According to r²SCAN, K3Mg2Cl7 in #139 has a volume of 26 Å^3/atom.
At the r²SCAN level, Lu2Co3Al in R-3m shows a formation energy of -0.3 eV/atom.